Simulation summary

ordered K0.5Na0.5SbO3 (R3)
functional: SevenNet-0 (machine-learned potential)
energy of formation: -1.67 eV/atom

TiReS4, two-dimensional (2D) nanosheet
functional: PET-MAD-S 1.6 (machine-learned potential)
energy of formation: -1.01 eV/atom

CuAlCr2Se6 (R3)
functional: MACE-MPA-0 (machine-learned potential)
energy of formation: -0.48 eV/atom

Na2BiNbO6 (R3)
functional: DFT (PBE)
remark: doubtful: it includes the strain energy of another functional's geometry
energy of formation: -1.79 eV/atom

BaMnPbBi (Imm2)
functional: DFT (PBEsol)
remark: doubtful: it includes the strain energy of another functional's geometry
energy of formation: -0.20 eV/atom

TbMnPt (Pmc21)
functional: DFT (PBE)
energy of formation: -0.66 eV/atom

cubic perovskite lanthanum aluminate
functional: DFT (PBE)
energy of formation: -3.31 eV/atom
measured: La2Al2O6 (R-3c): formation enthalpy -3588 kJ/mol (298 K)

Cd3Zn3S5Se (Cm)
functional: optB88-vdW
remark: doubtful: it includes the strain energy of another functional's geometry
energy of formation: -0.88 eV/atom

Zr3Ni3Sb4 (I-43d)
functional: DFT (PBE)
energy of formation: -0.66 eV/atom

ordered ZrS1.75Se0.25 (Pm)
functional: DFT (PBE)
remark: doubtful: it includes the strain energy of another functional's geometry
energy of formation: -1.51 eV/atom

ZrTaTi2Si4 (Pmm2)
functional: PET-OMat-S (machine-learned potential)
energy of formation: -0.45 eV/atom

ordered TiS0.5Se0.75Te0.75 (P3m1)
functional: r2SCAN+rVV10+SOC
remark: doubtful: it includes the strain energy of another functional's geometry
energy of formation: -1.05 eV/atom

TiWS2Se2, two-dimensional (2D) nanosheet
functional: PET-OMat-S (machine-learned potential)
energy of formation: -0.81 eV/atom

CrTi6C4Si (P-6m2)
functional: PET-OMat-S (machine-learned potential)
energy of formation: -0.69 eV/atom

Ga3P2As (I-4m2)
functional: PBE+D4
energy of formation: -0.38 eV/atom

willemite-II silicon nitride
functional: SCAN
remark: doubtful: it includes the strain energy of another functional's geometry
energy of formation: -1.15 eV/atom
measured: Si3N4 (β, P63): formation enthalpy -827.8 kJ/mol, or -1.226 eV/atom